Compound & Space group & System & Method & net unpaired spin inside the atomic Voronoi polyhedron [electrons] \\
\hline
4H-SiC & P6$_3$mc, No. 186 & pair made of fluorine incorporated on the carbon sublattice and vanadium incorporated on the silicon sublattice, 4H polytype, charge +2, spin 1, on the hexagonal site of C and the quasi-cubic site of Si, about C1 symmetry, nucleus: Si with 4 C at 1.86 to 1.89 Å, 3.09 Å from the atom with the most spin & r2SCAN on HSE06 geometries & 0.010 \\
monoclinic HfO2 & P21/c & Nb on Hf's site next to interstitial H, charge +1, spin 1/2, about C1 symmetry, nucleus: Hf with 7 O at 2.04 to 2.24 Å, 3.41 Å from the atom with the most spin & DD-PBE0 on HSE06 geometries & 0.003 \\